* Sn3Mg5Na2 [I4/mmm]: PET-OMAD-S (machine-learned potential) shear modulus (Hill average) 11.11 GPa, Young's modulus (Hill average) 29.27 GPa, elastic constant C11 46.34 GPa, elastic constant C12 9.28 GPa, elastic constant C13 22.07 GPa, elastic constant C33 42.87 GPa
* Y2C2IBr, 2D sheet, uniaxial strain εxx = +2%, x ∥ shortest lattice vector: r²SCAN density of states within about 0.2 eV of the Fermi level 0.308 states/eV per atom
* NbTaC2 [P-3m1]: GGA-PBEsol elastic Debye temperature 586.0 K
* SnSi7C8 [Pm], (001) biaxial strain, ε = -1.5%: GGA-PBE hole mass (harmonic mean over directions) 0.665 m_e, energy relative to the unstrained cell 8.572 meV/atom, mean in-plane stress, positive in tension -8.339 GPa
* PbCdTe2 [P3m1]: LDA lattice constant a 4.502 Å, lattice constant c 8.580 Å, density 6.338 g/cm³, mean distance to the nearest neighbour 2.833 Å, shortest distance from Te to its first shell of neighbours 2.749 Å, longest distance from Te to its first shell of neighbours 3.015 Å
* cubic perovskite barium zirconium oxide, (110) biaxial strain, ε = +1.2%: rigid-ion Morse (force field) lowest optical phonon at the zone centre (negative if imaginary) 125.7 cm⁻¹
* ZnC2Se2 [Pc]: GGA-PBEsol mean distance from the Zn site to its 3 nearest neighbours 2.192 Å
* NbHf3Se8, 2D sheet: PET-OMat-S (machine-learned potential) formation energy -1.2 eV/atom